Computed values

Compound; Space group; Method; Result; experiment
CuGaGeS4; I-4; r2SCAN+rVV10; "density 4.01 g/cm³; energy above competing phases -6 meV/atom; cohesive energy 3.95 eV/atom"; CuGaGeS4 (tetragonal): density 3.88 g/cm³ (calculated from lattice parameters, X-ray)
Ti₃Ge; Cmcm; r2SCAN; "root-mean-square Fermi velocity 2.11 10⁵ m/s; plasma frequency along a 1.84 eV; plasma frequency along b 1.65 eV; plasma frequency along c 1.87 eV"; -
Ca₂Ni₃Si₅; Ibam; r2SCAN; bulk modulus 117 GPa; -
Fe₅Si(101̄3); P3̄m1; r2SCAN; surface energy 2.5 J/m2; -